Computed values

HSE06+SOC run on actinium oxychloride in P4/nmm, electrons as charge carriers finished: Seebeck coefficient at 300 K (doping 1e+18 per cm³) = -410 μV/K, Seebeck coefficient at 300 K (doping 1e+19 per cm³) = -218 μV/K, Seebeck coefficient at 300 K (doping 1e+20 per cm³) = -69 μV/K
r2SCAN+SOC run on CsGaS2-mC16, electrons as charge carriers finished: Seebeck coefficient at 300 K (doping 1e+18 per cm³) = -616 μV/K, Seebeck coefficient at 300 K (doping 1e+19 per cm³) = -419 μV/K, Seebeck coefficient at 300 K (doping 1e+20 per cm³) = -228 μV/K, Seebeck coefficient at 300 K (doping 1e+21 per cm³) = -70 μV/K
r2SCAN+SOC run on Ge(PO4)F in Pnma, electrons finished: Seebeck coefficient at 300 K (doping 1e+18 per cm³) = -408 μV/K, Seebeck coefficient at 300 K (doping 1e+19 per cm³) = -217 μV/K, Seebeck coefficient at 300 K (doping 1e+20 per cm³) = -71 μV/K
r2SCAN+SOC run on LaInTeO6 in P312, holes finished: Seebeck coefficient at 300 K (doping 1e+18 per cm³) = 775 μV/K, Seebeck coefficient at 300 K (doping 1e+19 per cm³) = 577 μV/K, Seebeck coefficient at 300 K (doping 1e+20 per cm³) = 380 μV/K, Seebeck coefficient at 300 K (doping 1e+21 per cm³) = 190 μV/K
r2SCAN+SOC run on Bi3SbS6 in P21/m, holes (remark: The undoped crystal's own electrons and holes change the coefficient by 10 μV/K or more up to 10¹⁹ per cm³ at 900 K, and the second set's often at heavier doping and lower temperature too. Those values, of which some even have their sign reversed, hang on the gap, and on giving electrons and holes the same relaxation time. r2SCAN usually makes a gap too narrow. HSE06 gives these bands a gap of 1.19 eV) finished: Seebeck coefficient at 300 K (doping 1e+18 per cm³) = 610 μV/K, Seebeck coefficient at 300 K (doping 1e+19 per cm³) = 412 μV/K, Seebeck coefficient at 300 K (doping 1e+20 per cm³) = 223 μV/K, Seebeck coefficient at 300 K (doping 1e+21 per cm³) = 82 μV/K
HSE06+SOC run on SrNb2O3(PO4)2 in R-3m, mobile holes (h⁺) finished: Seebeck coefficient at 300 K (doping 1e+18 per cm³) = 750 μV/K, Seebeck coefficient at 300 K (doping 1e+19 per cm³) = 551 μV/K, Seebeck coefficient at 300 K (doping 1e+20 per cm³) = 353 μV/K, Seebeck coefficient at 300 K (doping 1e+21 per cm³) = 154 μV/K
HSE06+SOC run on BiAsS3 in Pnma, electrons as charge carriers finished: Seebeck coefficient at 300 K (doping 1e+18 per cm³) = -462 μV/K, Seebeck coefficient at 300 K (doping 1e+19 per cm³) = -270 μV/K, Seebeck coefficient at 300 K (doping 1e+20 per cm³) = -107 μV/K, Seebeck coefficient at 300 K (doping 1e+21 per cm³) = -21 μV/K
r2SCAN+SOC run on β-tin monoselenide, electrons as charge carriers (remark: The undoped crystal's own electrons and holes change the coefficient by 10 μV/K or more up to 10¹⁹ per cm³ at 600 K and up to 10¹⁹ at 900 K, and the second set's often at heavier doping and lower temperature too. Those values, of which some even have their sign reversed, hang on the gap, and on giving electrons and holes the same relaxation time. r2SCAN usually makes a gap too narrow. HSE06 gives these bands a gap of 0.45 eV) finished: Seebeck coefficient at 300 K (doping 1e+18 per cm³) = -386 μV/K, Seebeck coefficient at 300 K (doping 1e+19 per cm³) = -196 μV/K, Seebeck coefficient at 300 K (doping 1e+20 per cm³) = -56 μV/K
r2SCAN+SOC run on silver cadmium iodide in I-42m, mobile holes (h⁺) finished: Seebeck coefficient at 300 K (doping 1e+18 per cm³) = 510 μV/K, Seebeck coefficient at 300 K (doping 1e+19 per cm³) = 319 μV/K, Seebeck coefficient at 300 K (doping 1e+20 per cm³) = 160 μV/K, Seebeck coefficient at 300 K (doping 1e+21 per cm³) = 49 μV/K
HSE06+SOC run on Ba(BrO3)2·H2O in C2/c, electrons as charge carriers finished: Seebeck coefficient at 300 K (doping 1e+18 per cm³) = -628 μV/K, Seebeck coefficient at 300 K (doping 1e+19 per cm³) = -430 μV/K, Seebeck coefficient at 300 K (doping 1e+20 per cm³) = -238 μV/K, Seebeck coefficient at 300 K (doping 1e+21 per cm³) = -76 μV/K
HSE06 run on Ag4Bi2O5 in Pnna, electrons finished: Seebeck coefficient at 300 K (doping 1e+18 per cm³) = -595 μV/K, Seebeck coefficient at 300 K (doping 1e+19 per cm³) = -397 μV/K, Seebeck coefficient at 300 K (doping 1e+20 per cm³) = -203 μV/K, Seebeck coefficient at 300 K (doping 1e+21 per cm³) = -47 μV/K
r2SCAN+SOC run on rubidium diuranate in P2_1/c, electrons as charge carriers finished: Seebeck coefficient at 300 K (doping 1e+18 per cm³) = -613 μV/K, Seebeck coefficient at 300 K (doping 1e+19 per cm³) = -415 μV/K, Seebeck coefficient at 300 K (doping 1e+20 per cm³) = -216 μV/K, Seebeck coefficient at 300 K (doping 1e+21 per cm³) = -37 μV/K